Task: estimate the Meep, on r2SCAN result for V2ReMn (P4/mmm, no. 123).
Answer: wire-grid polarizer extinction ratio at 365 nm 45.2 dB and wire grid polarizer transmission (365 nm) 61 %

Task: estimate the Meep, on r2SCAN with the gap of HSE06 result for ScHfPt2SnBi (P-4m2, no. 115).
Answer: wire-grid polarizer extinction ratio at 365 nm 43.3 dB and wire grid polarizer transmission (365 nm) 62 %

Task: estimate the Meep, on r2SCAN with the gap of HSE06 result for Ag3Ge5As2P4 (I-42m, no. 121).
Answer: wire-grid polarizer extinction ratio at 365 nm 63.4 dB and wire grid polarizer transmission (365 nm) 58 %

Task: estimate the an index that was given by hand result for Bi2SeS2 (Pnma, no. 62) (gap: HSE06, wavelength: 365, period: 100, width: 30, height: 150) (remark: with an index that was given by hand).
Answer: wire-grid polarizer extinction ratio at 365 nm 58.4 dB, wire grid polarizer transmission (365 nm) 58 %, film refractive index at 365 nm 4.04 and optical constant k of the film at 365 nm 2.35

Task: estimate the Meep, on r2SCAN with the gap of HSE06 result for CaAg2O4 (I41/a, no. 88).
Answer: wire-grid polarizer extinction ratio at 365 nm 12.1 dB and wire grid polarizer transmission (365 nm) 78 %

Q: What does Meep, on r2SCAN+rVV10 with the gap of HSE06 give for Li3AgPb2Te4 (P3m1, no. 156)?
A: The wire-grid polarizer extinction ratio at 365 nm is 64.3 dB and the wire grid polarizer transmission (365 nm) is 57 %.

Task: estimate the Meep, on r2SCAN result for Ni3Pt13 (Amm2, no. 38).
Answer: wire-grid polarizer extinction ratio at 365 nm 25.8 dB and wire grid polarizer transmission (365 nm) 70 %

Q: What does Meep, on r2SCAN give for WMoC2 (P-6m2)?
A: The wire-grid polarizer extinction ratio at 365 nm is 50.4 dB and the wire grid polarizer transmission (365 nm) is 58 %.

Q: What does Meep, on r2SCAN with the gap of HSE06 give for Li2AgSb (F-43m, no. 216)?
A: The wire-grid polarizer extinction ratio at 365 nm is 52.4 dB and the wire grid polarizer transmission (365 nm) is 56 %.

Q: What does Meep, on r2SCAN give for V2O (P42/mnm, no. 136)?
A: The wire-grid polarizer extinction ratio at 365 nm is 33.5 dB and the wire grid polarizer transmission (365 nm) is 66 %.

Q: What does Meep, on r2SCAN give for VWP4 (Cm, no. 8)?
A: The wire-grid polarizer extinction ratio at 365 nm is 48.9 dB and the wire grid polarizer transmission (365 nm) is 56 %.

Task: estimate the Meep, on r2SCAN with the gap of HSE06 result for Sc3Ni2AuSnSb2 (P3m1).
Answer: wire-grid polarizer extinction ratio at 365 nm 37.6 dB and wire grid polarizer transmission (365 nm) 63 %

Task: estimate the Meep, on r2SCAN with the gap of HSE06 result for Hf3TiNi4Ge4 (P-43m, no. 215) (gap: HSE06, wavelength: 365, period: 100, width: 27, height: 150).
Answer: wire-grid polarizer extinction ratio at 365 nm 55.1 dB and wire grid polarizer transmission (365 nm) 65 %

Task: estimate the Meep, on r2SCAN+rVV10 with the gap of HSE06 result for Cd3SiAs6 (Pnn2, no. 34).
Answer: wire-grid polarizer extinction ratio at 365 nm 28.2 dB and wire grid polarizer transmission (365 nm) 66 %

Q: What does Meep, on r2SCAN+U with the gap of HSE06 give for LiCuO2 (R-3m, no. 166)?
A: The wire-grid polarizer extinction ratio at 365 nm is 42.9 dB and the wire grid polarizer transmission (365 nm) is 59 %.

Q: What does Meep, on r2SCAN with the gap of HSE06 give for half-Heusler HfPdSn (F-43m, no. 216)?
A: The wire-grid polarizer extinction ratio at 365 nm is 46.6 dB and the wire grid polarizer transmission (365 nm) is 60 %.

Q: What does Meep, on r2SCAN+U with the gap of HSE06 give for TaWO5 (C2/c)?
A: The wire-grid polarizer extinction ratio at 365 nm is 10.4 dB and the wire grid polarizer transmission (365 nm) is 80 %.

Q: What does Meep, on r2SCAN+D4 with the gap of HSE06 give for Bi2CdSe4 (R-3m, no. 166)?
A: The wire-grid polarizer extinction ratio at 365 nm is 48.9 dB and the wire grid polarizer transmission (365 nm) is 58 %.

Task: estimate the Meep, on r2SCAN result for W3N (R-3c, no. 167).
Answer: wire-grid polarizer extinction ratio at 365 nm 42.1 dB and wire grid polarizer transmission (365 nm) 62 %

Q: What does Meep, on r2SCAN give for Ca4Nd2Sn2CO (P4/mmm, no. 123)?
A: The wire-grid polarizer extinction ratio at 365 nm is 31.3 dB and the wire grid polarizer transmission (365 nm) is 65 %.

Q: What does Meep, on r2SCAN give for TiW3Re4 (Im-3m, no. 229)?
A: The wire-grid polarizer extinction ratio at 365 nm is 44.6 dB and the wire grid polarizer transmission (365 nm) is 62 %.

Task: estimate the Meep, on r2SCAN result for TaVP4 (Pmc21, no. 26).
Answer: wire-grid polarizer extinction ratio at 365 nm 42.6 dB and wire grid polarizer transmission (365 nm) 61 %

Task: estimate the Meep, on r2SCAN with the gap of HSE06 result for CaBeAlSiAs (P3m1, no. 156).
Answer: wire-grid polarizer extinction ratio at 365 nm 35.2 dB and wire grid polarizer transmission (365 nm) 57 %

Task: estimate the Meep, on r2SCAN result for ErTaRu2 (Fm-3m, no. 225).
Answer: wire-grid polarizer extinction ratio at 365 nm 47.6 dB and wire grid polarizer transmission (365 nm) 61 %